We ran PBEsol on Hf2Ti2VN5 (I4/mmm) and found that its density of states within about 0.2 eV of the Fermi level is 0.481 states/eV per atom.
We ran HSE06@PBE on potassium tantalum niobium oxide (K2TaNbO6) (P4mm) and found that its calculated band gap is 3.47 eV. Experimentally, KTa0.5Nb0.5O3 (alloy) has a band gap of 3.6 eV.
When Ga4SeTe5 (R-3m) (on the lattice of Sb4SeTe5) is calculated with rev-vdW-DF2, the mean distance to the nearest neighbour is 2.860 Å and the mean distance from the Ga site to its 6 nearest neighbours is 2.937 Å.
When cubic double perovskite MgSr2TeO6 (Fm-3m) is calculated with PBE, the mean electron effective mass is 0.36 m_e.